1. Hf₂CN in No. 166: PBEsol density 13.43 g/cm³, mean distance to the nearest neighbour 2.274 Å, lattice constant a 3.223 Å, mean distance from the Hf site to its 6 nearest neighbours 2.279 Å
2. LaOs3Sn2 in P6/mmm: PBE density 12.90 g/cm³, mean distance to the nearest neighbour 2.805 Å, lattice constant a 5.742 Å, lattice constant c 4.270 Å, mean distance from the Os site to its 8 nearest neighbours 2.787 Å
3. ZrTiGe2Si2 in F222: PBEsol density 5.943 g/cm³, mean distance to the nearest neighbour 2.633 Å, lattice constant a 5.012 Å, lattice constant b 8.573 Å, lattice constant c 8.858 Å, mean distance from the Zr site to its 10 nearest neighbours 2.788 Å
4. Ru₂PtNi in No. 156: PBE density 13.84 g/cm³, mean distance to the nearest neighbour 2.589 Å, lattice constant a 2.724 Å, lattice constant c 8.517 Å, mean distance from the Pt site to its 12 nearest neighbours 2.726 Å
5. Zn₃SSe₂ in No. 119: PBEsol density 5.015 g/cm³, mean distance to the nearest neighbour 2.387 Å, lattice constant a 3.923 Å, lattice constant c 16.61 Å, mean distance from the Zn site to its 4 nearest neighbours 2.402 Å
6. Ni2ZnO4 in I41/a: PBEsol density 6.047 g/cm³, mean distance to the nearest neighbour 1.908 Å, lattice constant a 5.797 Å, lattice constant c 8.066 Å, mean distance from the Ni site to its 4 nearest neighbours 1.907 Å
7. zinc-blende GaSb: LDA (remark: doubtful) density 5.723 g/cm³ [experimental value: density = 5.619 g/cm³ (single crystal, 293 K)]
8. 4H-Cu in No. 194: PBEsol density 9.207 g/cm³, mean distance to the nearest neighbour 2.530 Å, lattice constant a 2.532 Å, lattice constant c 8.258 Å, shortest distance from Cu to another atom 2.530 Å [experimental value: Cu (ccp, Fm-3m): density = 8.94 g/cm³ (293 K)]
9. CaRu2ZrO6 in R32: PBEsol density 6.577 g/cm³, mean distance to the nearest neighbour 2.033 Å, lattice constant a 5.611 Å, lattice constant c 11.93 Å, mean distance from the Ru site to its 6 nearest neighbours 2.018 Å
10. LiCdF₃ in No. 221: PBE density 5.587 g/cm³, mean distance to the nearest neighbour 2.026 Å, lattice constant a 3.742 Å, mean distance from the Cd site to its 12 nearest neighbours 2.646 Å
11. TiSiO₄ in No. 150: PBEsol density 2.041 g/cm³, mean distance to the nearest neighbour 1.701 Å
12. perovskite LaLuO₃, 4 GPa: PBEsol density 8.552 g/cm³, mean distance to the nearest neighbour 2.212 Å, shortest distance from Lu to another atom 2.175 Å